| crystal | case | functional | remark | result |
|---|---|---|---|---|
| bare MgO(100) | surface O atom (bonded to 4 Mg, and to Si of the adsorbate; 0.6 Å above the adsorbate-free surface's top heavy atom) beside intact adsorbed Si2Cl6, coverage 0.71 per nm² | PBEsol ΔSCF on r²SCAN+rVV10 geometries | its lab check passed, but had no case like this; a bond of the surface opens | BE(O 1s) relative to E_vac of the surface prior to adsorption (single-line experimental calibration) 535.99 eV; O 1s core-level shift with respect to the substrate line 1.96 eV |
| surface-hydroxylated (0001) α-Al2O3 (areal density of bridging OH = 15.3 nm⁻²) | surface O atom (bonded to 2 Al, and to Hf of the adsorbate; level with the adsorbate-free surface's top heavy atom; one of 3 alike) beside the adsorbed product of the step O-H* + (O)2HfCl2* → (O)3HfCl* + HCl (earlier: HfCl4 binds at O-H and loses Cl as HCl, then the grafted group loses Cl as HCl to another O-H), θ = 0.73 nm⁻² | PBEsol ΔSCF on r²SCAN+rVV10 geometries | its lab check passed, but had no case like this; the product may have lower forms | BE(O 1s) relative to E_vac of the surface prior to adsorption (single-line experimental calibration) 534.45 eV; O 1s core-level shift with respect to the substrate line 0.11 eV |
| dehydrated amorphous SiO2 surface exposing strained silicon atoms and bearing 1.4 free OH groups per square nanometer | surface O atom (bonded to Si, and to Si of the adsorbate; 0.3 Å below the adsorbate-free surface's top heavy atom) beside reacted Si(OEt)4 (split into C6H15O3Si (on O) and C2H5O (on Si)), θ = 0.69 nm⁻² | HSE06 ΔSCF on r²SCAN+rVV10 geometries | its lab check passed, but had no case like this; one small patch, and a learned potential made the glass; the surface is metastable, as it has a lower form; other products may be lower | BE(O 1s) relative to E_vac of the surface prior to adsorption (single-line experimental calibration) 537.96 eV; O 1s core-level shift with respect to the substrate line -0.20 eV |
| hydroxylated anatase TiO2(001) at a terminal OH coverage of 4.7 nm⁻² | surface O atom (bonded to H and 2 Ti; 1.1 Å below the adsorbate-free surface's top heavy atom) beside reacted MoF6 (split into F5MoO (with O from the slab, on Ti) and F (on Ti)), θ = 0.78 nm⁻² | PBEsol ΔSCF on r²SCAN+rVV10 geometries | its lab check passed, but had no case like this; the real surface's full reconstruction is left out; other products may be lower | BE(O 1s) relative to E_vac of the surface prior to adsorption (single-line experimental calibration) 537.11 eV; O 1s core-level shift with respect to the substrate line 1.42 eV |
| clean m-HfO2(-111) | O atom (bonded to C, and to Hf of the surface; O-C 1.27 Å, O-surface Hf 2.19 Å) of intact adsorbed Mo(CO)6, θ = 0.76 nm⁻² | HSE06 ΔSCF on r²SCAN+rVV10 geometries | its lab check passed, but had no case like this | BE(O 1s) relative to E_vac of the surface prior to adsorption (single-line experimental calibration) 536.40 eV; O 1s core-level shift with respect to the substrate line 0.91 eV |
| Ir(111), with a quarter layer of O in fcc hollows (2×2) | O atom (bonded to Mo) of intact adsorbed MoO2Cl2, coverage 0.98 per nm² | PBEsol ΔSCF on r²SCAN+rVV10 geometries | its lab check passed, but had no case like this; a bond of the surface opens | EB(O 1s) (EF = 0, calibrated to one experimental line) 529.85 eV |
| W(001)/o-Hf0.5Zr0.5O2/W(001) heterostructure with excess O at an areal density of 6.0 nm⁻² | O atom (bonded to 2 Hf at 2.06 to 2.18 Å and 1 W at 2.09 Å; 2.0 Å from the defect's centre; 2.1 Å into the orthorhombic Hf0.5Zr0.5O2 from the electrode's outer plane that the polarization points away from) at an O vacancy (3.9 Å into the orthorhombic Hf0.5Zr0.5O2 from the electrode's outer plane that the polarization points away from) in a stack | LAK ΔSCF on r²SCAN geometries | atoms' shifts narrowly missed their lab check; one small model of the interface; the stack has a lower, rebuilt form; includes a wider rearrangement of the stack; the oxide's binding energies are probably too high | EB(O 1s) relative to EF, calibrated to one measured peak 529.99 eV |
| bare monoclinic ZrO2(001) | surface O atom (bonded to 4 Zr; 2.6 Å below the surface's top heavy atom; one of 4 alike) | PBEsol ΔSCF on r²SCAN+rVV10 geometries | its lab check passed, but had no case like this; the surface is metastable, as it has a lower form | vacuum-referenced O 1s core-level binding energy calibrated against one experimental peak 535.91 eV; O 1s core-level shift with respect to the substrate line 0.10 eV |
| TiN(001)/a-HfO2/a-SiO2/TiN(001) with 1.7 nm⁻² of excess O | O atom (bonded to 1 Al at 1.89 Å, 2 Hf at 2.07 to 2.16 Å and 1 Ti at 2.22 Å; bonded to the added Al; 2.1 Å into the amorphous HfO2 from the electrode's outer plane) at Al on N's site (2.3 Å into the amorphous HfO2 from the electrode's outer plane) in a stack | PBEsol ΔSCF on r²SCAN geometries | atoms' shifts narrowly missed their lab check; one small model of the interface; includes a wider rearrangement of the stack; atoms move off their sites; the oxide's binding energies are probably too high | EB(O 1s) relative to EF, calibrated to one measured peak 531.85 eV |
| gaseous 1-methoxy-2-methyl-2-propanol (Hmmp) | O atom (bonded to 2 C), isolated molecule | RPBE ΔSCF on r²SCAN+rVV10 geometries | - | vacuum-referenced O 1s core-level binding energy calibrated against one experimental peak 538.50 eV; O 1s binding energy shift relative to O bonded to 2 H in gas-phase H2O -1.40 eV |
| Si(110), with one H on each top Si atom | O atom (in ClMoO2; bonded to Mo; one of 2 alike) of the adsorbed product of the step Si-H* + MoO2Cl2 → Si-MoO2Cl* + HCl, coverage 0.80 per nm² | HSE06 ΔSCF on r²SCAN+rVV10 geometries | its lab check passed, but had no case like this; the product may have lower forms; less sure, as electrons probably drifted into a level that the hole pulls down | BE(O 1s) relative to E_vac of the surface prior to adsorption (single-line experimental calibration) 535.41 eV |
| amorphous SiO2 sandwiched between TiN(001) electrodes with 1.7 additional O atoms/nm² | O atom (bonded to 1 Si at 1.60 Å and 1 Ti at 1.88 Å with an angle of 142°; 1.9 Å into the amorphous SiO2 from the electrode's outer plane) in a stack | r²SCAN ΔSCF | atoms' shifts narrowly missed their lab check; one small model of the interface; the oxide's binding energies are probably too high | EB(O 1s) relative to EF, calibrated to one measured peak 530.52 eV |
| bare Cu(111) | O atom (bonded to 2 H, and to Cu of the surface) of intact adsorbed H2O, coverage 1.14 per nm² | r²SCAN ΔSCF on r²SCAN+rVV10 geometries | - | EB(O 1s) (EF = 0, calibrated to one experimental line) 533.23 eV |
| Ti3AlC(001)/amorphous HfO2/Ti3AlC(001) | O atom (bonded to 1 Al at 1.82 Å, 2 Ti at 1.99 to 2.23 Å and 1 Hf at 2.08 Å; 1.0 Å outside the electrode's outer plane) in a stack | PBEsol ΔSCF on r²SCAN geometries | atoms' shifts narrowly missed their lab check; one small model of the interface; the stack's own moments are left out; the oxide's binding energies are probably too high | EB(O 1s) relative to EF, calibrated to one measured peak 531.21 eV |
| amorphous InGaZnO4 surface at a coverage of 6.9 OH per nm² | surface O atom (bonded to Ga, and to Si of the adsorbate; 0.6 Å below the adsorbate-free surface's top heavy atom) beside the adsorbed product of the step O-H* + Si(OEt)4 → O-Si(OEt)3* + EtOH, θ = 0.86 nm⁻² | r²SCAN ΔSCF on r²SCAN+rVV10 geometries | its lab check passed, but had no case like this; one small patch, and a learned potential made the glass; the surface is metastable, as it has a lower form; the product may have lower forms | BE(O 1s) relative to E_vac of the surface prior to adsorption (single-line experimental calibration) 535.86 eV; O 1s core-level shift with respect to the substrate line 1.31 eV; initial-state part of BE(O 1s) − BE(substrate O 1s) 0.15 eV; final-state contribution to the O 1s core-level shift relative to the substrate peak 1.16 eV |
| Mo(110)-(2×1)-O (θ = 1/2, 3-fold hollow sites) | surface O atom (bonded to 3 Mo, and to Hf of the adsorbate; 0.1 Å above the adsorbate-free surface's top heavy atom; one of 2 alike) beside intact adsorbed Hf(OMe)4, θ = 0.89 nm⁻² | PBEsol ΔSCF on r²SCAN+rVV10 geometries | its lab check passed, but had no case like this | EB(O 1s) (EF = 0, calibrated to one experimental line) 530.88 eV |
| bare NiSi(010), in the setting Pnma, whose b is the shortest axis | O atom (bonded to C, and to Si of the surface) of intact adsorbed COS, coverage 0.89 per nm² | r²SCAN ΔSCF on r²SCAN+rVV10 geometries | its lab check passed, but had no case like this; the thin slab distorts; the surface is metastable, as it has a lower form | EB(O 1s) (EF = 0, calibrated to one experimental line) 531.81 eV |
| clean Al(111) | O atom (bonded to H, and to 3 Al of the surface) of intact adsorbed OH, θ = 0.91 nm⁻² | PBEsol ΔSCF on r²SCAN+rVV10 geometries | its lab check passed, but had no case like this | EB(O 1s) (EF = 0, calibrated to one experimental line) 533.14 eV |
| clean Rh(111) | O atom (bonded to C and Si) of intact adsorbed Si(OEt)4, θ = 1.01 nm⁻² | RPBE ΔSCF on r²SCAN+rVV10 geometries | its lab check passed, but had no case like this; the hole is probably overscreened in this small cell; a charge-transfer final state, so the main line may lie higher | EB(O 1s) (EF = 0, calibrated to one experimental line) 533.39 eV |
| bare CoSi2(111), ending in a Si-Co-Si trilayer | O atom (in CO; bonded to C) of reacted Mo(CO)6 (split into C5MoO5 (on Co and Si) and CO (on Co)), coverage 0.91 per nm² | RPBE ΔSCF on r²SCAN+rVV10 geometries | its lab check passed, but had no case like this; other products may be lower | EB(O 1s) (EF = 0, calibrated to one experimental line) 531.90 eV |
| amorphous Al2O3 MIM capacitor with W(110) electrodes | O atom (bonded to 2 Al at 1.81 Å and 1 W at 2.12 Å; 2.1 Å into the amorphous Al2O3 from the electrode's outer plane) in a stack | r²SCAN ΔSCF | atoms' shifts narrowly missed their lab check; one small model of the interface; the stack has a lower, rebuilt form; the oxide's binding energies are probably too high | EB(O 1s) relative to EF, calibrated to one measured peak 530.45 eV |
| clean (010) surface of β-Ga2O3 | surface O atom (bonded to 2 Ga; level with the surface's top heavy atom; one of 8 alike) | PBEsol ΔSCF on r²SCAN+rVV10 geometries | its lab check passed, but had no case like this; the surface is metastable, as it has a lower form | vacuum-referenced O 1s core-level binding energy calibrated against one experimental peak 535.62 eV; O 1s core-level shift with respect to the substrate line -0.80 eV |
| clean Ru(0001) | O atom (in C9H10O3Ru; bonded to C and Ru) of reacted tricarbonyl(2,3-dimethylbutadiene)ruthenium (split into C8H10O2Ru (on Ru) and CO (on Ru)), θ = 0.99 nm⁻² | RPBE ΔSCF on r²SCAN+rVV10 geometries | its lab check passed, but had no case like this; other products may be lower | EB(O 1s) (EF = 0, calibrated to one experimental line) 530.57 eV |